An O atom (bonded to 1 In and 3 Zn; 2.82 Å from the defect) at interstitial H (charge +1; as a hydroxyl; nearest metals In at 2.6 Å, In at 2.7 Å, Zn at 2.7 Å, Zn at 2.8 Å and Zn at 3.0 Å) in amorphous In-Ga-Zn-O (In:Ga:Zn = 2:1:2) was studied in LAK on r2SCAN geometries (remark: such values missed their lab check; a learned potential made the glass), where its electric quadrupole coupling constant C_Q of the O-17 nucleus equals -2.97 MHz.
An O atom (bonded to 3 In and 1 Zn; to 2 In and 2 Zn without the defect; 3.58 Å from the defect) at an O vacancy holding one H (charge +1; as H on metal; the missing O was bonded to 3 In and 1 Zn; nearest metals In at 2.0 Å, In at 2.3 Å, In at 2.5 Å, Zn at 2.6 Å and Zn at 2.6 Å) in a-In-Zn-O (cation ratio In:Zn = 1:1) was studied in LAK on r2SCAN geometries (remark: such values missed their lab check; a learned potential made the glass), where its electric quadrupole coupling constant C_Q of the O-17 nucleus equals -1.17 MHz.
Within r2SCAN, an O atom (bonded to 1 Ga and 3 Zn at 1.90 to 2.10 Å) in amorphous In-Ga-Zn-O (In:Ga:Zn = 1:3:6) (defect-free, quenched sample 4) (remark: such values missed their lab check; a learned potential made the glass) is found to have an electric quadrupole coupling constant C_Q of the O-17 nucleus of 3.01 MHz and a η_Q of 0.70.
Within r2SCAN, an O atom (bonded to 1 In, 1 Ga and 1 Zn; 2.65 Å from the defect) at an O vacancy holding two H (charge +2; as one H on metal and a hydroxyl; the missing O was bonded to 2 Ga and 1 Zn; nearest metals Ga at 2.0 Å, Zn at 2.1 Å, Ga at 2.5 Å, Ga at 3.1 Å and In at 3.4 Å) in amorphous InGaZnO4 (remark: such values missed their lab check; a learned potential made the glass) is found to have an electric quadrupole coupling constant C_Q of the O-17 nucleus of 4.87 MHz and a η_Q of 0.27.
Within LAK on r2SCAN geometries, an O atom (bonded to 4 In at 2.09 to 2.25 Å) in amorphous In-Ga oxide (In:Ga = 3:1) (defect-free, quenched sample 2) (remark: such values missed their lab check; a learned potential made the glass) is found to have an electric quadrupole coupling constant C_Q of the O-17 nucleus of -2.51 MHz.
An O atom (bonded to 2 In and 1 Ga; to 3 In and 1 Ga without the defect; 3.78 Å from the defect) at interstitial H (charge -1; as a hydroxyl; nearest metals Ga at 2.4 Å, In at 2.6 Å, In at 2.7 Å, Ga at 2.8 Å and Ga at 2.9 Å) in a-In-Ga-O (cation ratio In:Ga = 1:1) was studied in HSE06 on r2SCAN geometries (remark: such values missed their lab check; a learned potential made the glass; the structure isn't a minimum in HSE06; metals trap two of the electrons, and in HSE06 such forms are almost never as stable as charge +1; includes a lasting rearrangement of the glass; the sign means little, as η is near 1), where its electric quadrupole coupling constant C_Q of the O-17 nucleus equals -2.87 MHz.
An O atom (bonded to 3 Ga; 2.52 Å from the defect) at an O vacancy (charge +2; the missing O was bonded to 3 Ga; nearest metals Ga at 2.2 Å, Ga at 2.4 Å, Ga at 2.7 Å, Ga at 3.4 Å and Ga at 3.5 Å) in amorphous Ga₂O₃ was studied in HSE06 on r2SCAN geometries (remark: such values missed their lab check; a learned potential made the glass), where its electric quadrupole coupling constant C_Q of the O-17 nucleus equals 4.94 MHz.
An O atom (bonded to 3 Ga at 1.84 to 1.91 Å) in amorphous In-Ga-Zn-O (In:Ga:Zn = 1:3:2) (defect-free, quenched sample 2) was studied in HSE06 on r2SCAN geometries (remark: such values missed their lab check; a learned potential made the glass), where its electric quadrupole coupling constant C_Q of the O-17 nucleus equals 5.44 MHz.
An O atom (bonded to 1 Ga and 2 Zn at 1.84 to 1.95 Å) in amorphous In-Ga-Zn-O (In:Ga:Zn = 1:1:4) (defect-free, quenched sample 3) was studied in LAK on r2SCAN geometries (remark: such values missed their lab check; a learned potential made the glass), where its electric quadrupole coupling constant C_Q of the O-17 nucleus equals 4.50 MHz.
Within r2SCAN, an O atom (bonded to 1 In and 2 Ga; 3.24 Å from the defect) at interstitial H (charge -1; as H on metal; nearest metals In at 1.7 Å, Ga at 2.6 Å, Zn at 2.7 Å, Ga at 2.8 Å and Zn at 3.1 Å) in amorphous In-Ga-Zn-O (In:Ga:Zn = 2:1:3) (remark: such values missed their lab check; a learned potential made the glass; usually not the lowest form at this charge; includes a lasting rearrangement of the glass) is found to have an electric quadrupole coupling constant C_Q of the O-17 nucleus of 4.65 MHz and a η_Q of 0.77.
Within HSE06 on r2SCAN geometries, an O atom (bonded to 2 Ga and 1 Zn at 1.87 to 2.08 Å) (the higher in coupling of 2 such) in a-Ga-Zn-O (cation ratio Ga:Zn = 2:1) (defect-free, quenched sample 1) (remark: such values missed their lab check; a learned potential made the glass) is found to have an electric quadrupole coupling constant C_Q of the O-17 nucleus of 5.60 MHz.
Within HSE06 on r2SCAN geometries, an O atom (bonded to 2 In and 1 Ga; 2.66 Å from the defect) at an O vacancy (charge 0; the missing O was bonded to 2 In and 2 Zn; nearest metals Zn at 1.6 Å, Zn at 1.9 Å, In at 2.1 Å, In at 2.5 Å and Ga at 3.4 Å) in amorphous In-Ga-Zn-O (In:Ga:Zn = 2:1:1) (remark: such values missed their lab check; a learned potential made the glass) is found to have an electric quadrupole coupling constant C_Q of the O-17 nucleus of 6.04 MHz.